{"formula": "zincblende MgSe", "xc": "DFT (LDA)", "remark": "doubtful: it includes the strain energy of another functional's geometry", "energy relative to the NiAs-type phase [meV per atom]": 72.61}
{"formula": "ScTe", "sg": "P4/nmm, no. 129", "xc": "DFT-HSE06", "remark": "doubtful: it includes the strain energy of another functional's geometry", "energy relative to the NiAs-type phase [meV per atom]": 50.83}